Calculated properties

compound, space group, system, method, remark, smallest-magnitude principal value of the ⁸⁹Y hyperfine tensor [MHz], ⁸⁹Y principal hyperfine coupling constant (intermediate in magnitude) [MHz], largest-magnitude principal value of the ⁸⁹Y hyperfine tensor [MHz]
wurtzite AlN, P63mc, "Li on Al's site next to Y on Al's site, charge -1, spin 1/2, about Cs symmetry, nucleus: Y with 5 N at 2.15 to 2.70 Å, part of the defect, 2.16 Å from the atom with the most spin", hybrid DFT (HSE06), the isotropic part lacks core polarization, -2.32, -2.86, -19.9
cubic Y2O3, Ia-3, "Al-on-Y substitution, charge +2, spin 1, on the Y site with 6 O at a mean 2.28 Å, about C2 symmetry, nucleus: Y with 6 O at 2.22 to 2.43 Å, 2.24 Å from the atom with the most spin, mean of 2 alike", hybrid DFT (HSE06), the isotropic part lacks core polarization, 4.32, 4.44, 4.61
HfSiO4, I41/amd, "Y on Hf's site next to interstitial H, charge +1, spin 1/2, about C1 symmetry, nucleus: Y with 8 O at 2.14 to 2.63 Å and 1 H at 2.62 Å, part of the defect, 2.63 Å from the atom with the most spin", hybrid DFT (HSE06), the isotropic part lacks core polarization, 1.73, 4.59, 4.89